Within PBE0@PBE, hexagonal SrNaAs in P$\bar{6}$2m is found to have a calculated E$_{gap}$ of 2.29 eV.

tetragonal Al$_{5}$P$_{4}$As in I$\bar{4}$ was studied in DFT-r2SCAN, where its calculated E$_{gap}$ equals 1.91 eV.

Within DFT-PBE, monoclinic tellurium (Te) in C2 is found to have a calculated E$_{gap}$ of 0.18 eV. Experiment gives Te (helical chains) a band gap of 0.33 eV.

NbSeSBr2 in Cm was studied in GW (G₀W₀@PBEsol), where its calculated E$_{gap}$ equals 1.84 eV.